Compound  Symmetry  System  Functional  Energy of substitution [eV]
GaMnGe  #129  In incorporated on the Ga sublattice (In_Ga), substitution level 1/8  DFT (PBEsol)  0.74